First-principles data

HSE06 hybrid DFT predicts that germanium-site tin (Sn_Ge) in Zr4NiGe [I422] (site fraction 1/4) (remark: doubtful: it includes the strain energy of another functional's geometry) has a substitution energy of 1.2 eV.
DFT (PBEsol) predicts that LaGd3Cd12 [P-6m2] has a volume of 23 Å³/atom.
HSE06 hybrid DFT predicts that neutral silicon on the germanium site (Si_Ge) in Sc3Ni4Ge2Si2 [Immm] (33-atom host supercell) has a density of states within about 0.4 eV of the Fermi level of 0.313 states/eV per atom.
DFT-LDA gives NiAs-type MoN a density of states within about 0.4 eV of the Fermi level of 0.488 states/eV per atom.